Calculated properties

## tetragonal uranium cobalt phosphide (UCoP2) (P4/nmm, #129)
r2SCAN results
formation enthalpy: -0.88 eV per atom

## MgGa9Al2 (P4/mmm)
r2SCAN results
formation enthalpy: 0.07 eV per atom

## trigonal lithium plutonium bromide (Li2PuBr6) (P-31m, #162)
r2SCAN+rVV10 results
formation enthalpy: -1.66 eV per atom

## CoHPO3·H2O (Pca21)
r2SCAN+U+rVV10 results
formation enthalpy: -1.48 eV per atom

## rhombohedral intermetallic Sc4NiRu2In (R-3m, #166)
r2SCAN results
formation enthalpy: -0.54 eV per atom

## orthorhombic francium copper antimonide (Fr2CuSb) (Cmcm, #63)
r2SCAN+rVV10 results
formation enthalpy: -0.36 eV per atom

## A15 Ta3Ge
r2SCAN results
formation enthalpy: -0.20 eV per atom

## orthorhombic intermetallic Sr6Zn5 (Immm, #71)
r2SCAN results
formation enthalpy: -0.13 eV per atom